Calculated properties

## aqueous conversion of [Ce(C5HF6O2)(H2O)6]²⁺ (square antiprismatic, doublet, ligand bound by 2 carbonyl O) to [Ce(C5HF6O2)(H2O)5]²⁺ (pentagonal bipyramidal, doublet, ligand bound by 2 carbonyl O), balanced by liquid water; ligand, in any protonation state: hexafluoroacetylacetonate
r2SCAN-D4/SMD//B3LYP-D4 with no outer waters results
remark: not checked against measurements; Ce's f orbital was held fixed, which can move it by several kJ/mol
ΔG°(25 °C): 17.2 kJ/mol

## aqueous conversion of [Fe(C5H11NO2S)(OH)(H2O)4]²⁺ (octahedral, sextet, ligand bound by 1 carboxyl O, protonated at amine N) to [Fe(C5H10NO2S)(H2O)4]²⁺ (pentagonal bipyramidal, sextet, ligand bound by 1 amine N, 1 carboxyl O and 1 thioether S), balanced by liquid water; ligand, in any protonation state: L-methioninate
r2SCAN-D4/SMD//B3LYP-D4 with no outer waters results
remark: not checked against measurements
ΔG°(25 °C): 21.7 kJ/mol

## the aqueous conversion of [Co(C2H4NO2)(OH)(H2O)3]⁺ (octahedral, singlet, ligand bound by 1 amine N and 1 carboxyl O) to [Co(C2H4NO2)(OH)(H2O)3]⁺ (octahedral, quintet, ligand bound by 1 amine N and 1 carboxyl O), ligand, in any protonation state: glycinate
r2SCAN-D4/SMD//B3LYP-D4 with no outer waters results
remark: not checked against measurements
ΔG°(25 °C): 31.8 kJ/mol

## aqueous conversion of [Zn(C7H4O3)(H2O)4] (octahedral, singlet, ligand bound by 1 carboxyl O and 1 phenolic O) to [Zn(C7H4O3)(H2O)3] (trigonal bipyramidal, singlet, ligand bound by 1 carboxyl O and 1 phenolic O), balanced by liquid water; ligand, in any protonation state: salicylate
r2SCAN-D4/SMD//B3LYP-D4 with no outer waters results
remark: not checked against measurements
ΔG°(25 °C): 0.3 kJ/mol